How well do first-principles methods describe Np2C3 (I-43d)?

Density
- calculated, r²SCAN: 12.14 g/cm³
- experiment: 12.785 g/cm³ (X-ray)

Net moment
- calculated, r²SCAN: 0 μB/atom
- experiment: 0.32 μB (saturation moment per atom, Pu2C3 type)